DFT results

Formula  Space group  Case  Theory  Result
Y₃Al₂  P4₂/mnm, No. 136  under uniaxial strain of +2.4% in the [001] direction  r²SCAN  electronic DOS in a window of about ±0.4 eV centered on the Fermi energy 1.025 states/eV per atom; strain energy E_s 2.610 meV atom⁻¹; σ (uniaxial, tension positive) 1.357 GPa
WSiC₂  P3m1, No. 156  -  optB86b-vdW  electronic DOS in a window of about ±0.4 eV centered on the Fermi energy 0.364 states/eV per atom